α-Al2O3 [R-3c], Ga on Al's site next to Zr on Al's site, in its lowest form at each charge by HSE06 (remark: not checked against measurements) -> thermodynamic transition level ε(+1/-1) relative to the valence band maximum at a hydrostatic volumetric strain of -1.5% 6.214 eV, thermodynamic transition level ε(+1/-1) relative to the valence band maximum at a hydrostatic volumetric strain of +1.5% 6.008 eV, defect level E(+1/-1) − Ev, (001) biaxial strain of -2% 6.308 eV, defect level E(+1/-1) − Ev, (001) biaxial strain of +2% 5.688 eV, Fermi level above EV at which the stable charge state changes between +1 and -1, at -1% strain under uniaxial stress along [100] 6.144 eV, Fermi level above EV at which the stable charge state changes between +1 and -1, at +1% strain under uniaxial stress along [100] 6.036 eV
C [Fd-3m], C–Al complex (C_i–Al_C), lowest formation energy configuration for each q by HSE06 (remark: the spin is unsure) -> thermodynamic transition level ε(0/-1) relative to the valence band maximum at a hydrostatic volumetric strain of -1.5% 2.600 eV, thermodynamic transition level ε(0/-1) relative to the valence band maximum at a hydrostatic volumetric strain of +1.5% 2.461 eV, charge transition level ε(0/-1) relative to the VBM at -2% biaxial strain in the (001) plane, most favorable defect orientation 2.326 eV, charge transition level ε(0/-1) relative to the VBM at +2% biaxial strain in the (001) plane, most favorable defect orientation 2.265 eV, defect level E(0/-1) − Ev in the most stable orientation, uniaxially stressed along [110] to -1% strain 2.496 eV, defect level E(0/-1) − Ev in the most stable orientation, uniaxially stressed along [110] to +1% strain 2.441 eV
wurtzite AlN, Si–Sc complex (Si_Al–Sc_Al), lowest formation energy configuration for each q by HSE06 (remark: not checked against measurements) -> thermodynamic transition level ε(0/-1) relative to the valence band maximum at a hydrostatic volumetric strain of -1.5% 5.331 eV, thermodynamic transition level ε(0/-1) relative to the valence band maximum at a hydrostatic volumetric strain of +1.5% 5.213 eV, defect level E(0/-1) − Ev, (001) biaxial strain of -2% 5.458 eV, defect level E(0/-1) − Ev, (001) biaxial strain of +2% 4.969 eV, defect level E(0/-1) − Ev in the most stable orientation, uniaxially stressed along [100] to -1% strain 5.310 eV, defect level E(0/-1) − Ev in the most stable orientation, uniaxially stressed along [100] to +1% strain 5.211 eV
HfSiO4 [I41/amd], Al on Si's site next to a vacancy of O, in its lowest form at each charge by HSE06 (remark: the supercell may bias an open shell's anisotropy; not checked against measurements) -> thermodynamic transition level ε(+1/0) relative to the valence band maximum at a hydrostatic volumetric strain of -1.5% 3.919 eV, thermodynamic transition level ε(+1/0) relative to the valence band maximum at a hydrostatic volumetric strain of +1.5% 3.996 eV, defect level E(+1/0) − Ev, (001) biaxial strain of -2% 3.849 eV, defect level E(+1/0) − Ev, (001) biaxial strain of +2% 4.050 eV, defect level E(+1/0) − Ev in the most stable orientation, uniaxially stressed along [100] to -1% strain 3.999 eV, defect level E(+1/0) − Ev in the most stable orientation, uniaxially stressed along [100] to +1% strain 4.050 eV
zircon (ZrSiO4), N–La complex (N_O–La_Zr), lowest formation energy configuration for each q by HSE06 (remark: the pair may not be bound; the supercell may bias an open shell's anisotropy; not checked against measurements) -> thermodynamic transition level ε(-1/-2) relative to the valence band maximum at a hydrostatic volumetric strain of -1.5% 2.960 eV, thermodynamic transition level ε(-1/-2) relative to the valence band maximum at a hydrostatic volumetric strain of +1.5% 2.884 eV, defect level E(-1/-2) − Ev, (001) biaxial strain of -2% 2.913 eV, defect level E(-1/-2) − Ev, (001) biaxial strain of +2% 2.913 eV, defect level E(-1/-2) − Ev in the most stable orientation, uniaxially stressed along [100] to -1% strain 2.934 eV, defect level E(-1/-2) − Ev in the most stable orientation, uniaxially stressed along [100] to +1% strain 2.936 eV
zinc-blende GaSb, Ga vacancy, lowest formation energy configuration for each q by HSE06 (remark: not checked against measurements) -> thermodynamic transition level ε(-2/-3) relative to the valence band maximum at a hydrostatic volumetric strain of -1.5% 0.412 eV, thermodynamic transition level ε(-2/-3) relative to the valence band maximum at a hydrostatic volumetric strain of +1.5% 0.400 eV, charge transition level ε(-2/-3) relative to the VBM at -2% biaxial strain in the (001) plane, most favorable defect orientation 0.408 eV, charge transition level ε(-2/-3) relative to the VBM at +2% biaxial strain in the (001) plane, most favorable defect orientation 0.305 eV, defect level E(-2/-3) − Ev in the most stable orientation, uniaxially stressed along [110] to -1% strain 0.397 eV, defect level E(-2/-3) − Ev in the most stable orientation, uniaxially stressed along [110] to +1% strain 0.390 eV
monoclinic ZrO2, Si–Ge complex (Si_Zr–Ge_Zr), lowest formation energy configuration for each q by HSE06 (remark: the supercell may bias an open shell's anisotropy; not checked against measurements) -> thermodynamic transition level ε(+1/0) relative to the valence band maximum at a hydrostatic volumetric strain of -1.5% 0.846 eV, thermodynamic transition level ε(+1/0) relative to the valence band maximum at a hydrostatic volumetric strain of +1.5% 0.876 eV, defect level E(+1/0) − Ev, (001) biaxial strain of +2% 0.943 eV, Fermi level above EV at which the stable charge state changes between +1 and 0, at -1% strain under uniaxial stress along [100] 0.879 eV, Fermi level above EV at which the stable charge state changes between +1 and 0, at +1% strain under uniaxial stress along [100] 0.821 eV
quartz (SiO2) [P3_221], As–Al complex (As_Si–Al_Si), lowest formation energy configuration for each q by HSE06 (remark: the supercell may bias an open shell's anisotropy; its two charges lie on unlike sites or axes; not checked against measurements) -> thermodynamic transition level ε(+1/0) relative to the valence band maximum at a hydrostatic volumetric strain of -1.5% 0.434 eV, thermodynamic transition level ε(+1/0) relative to the valence band maximum at a hydrostatic volumetric strain of +1.5% 0.419 eV, defect level E(+1/0) − Ev, (001) biaxial strain of -2% 0.460 eV, defect level E(+1/0) − Ev, (001) biaxial strain of +2% 0.382 eV, defect level E(+1/0) − Ev in the most stable orientation, uniaxially stressed along [100] to -1% strain 0.425 eV, defect level E(+1/0) − Ev in the most stable orientation, uniaxially stressed along [100] to +1% strain 0.402 eV